Sc2Fe3Si (P6_3/mmc, No. 194); DFT (r2SCAN); rms vibrational amplitude of scandium in the c direction at 298 K: 0.071 Å; rms displacement of Sc perpendicular to c at 298 K: 0.071 Å; rms vibrational amplitude of iron in the c direction at 298 K: 0.063 Å; rms displacement of Fe perpendicular to c at 298 K: 0.064 Å; rms vibrational amplitude of silicon in the c direction at 298 K: 0.065 Å; rms displacement of Si perpendicular to c at 298 K: 0.072 Å